DFT results

* Pb(AsF6)F (P-1): HSE computed smallest direct gap 6.07 eV